[optB88-vdW] BN (P-6m2), -4.5% biaxial strain in the (0001) plane: average electron effective mass = 0.73 m_0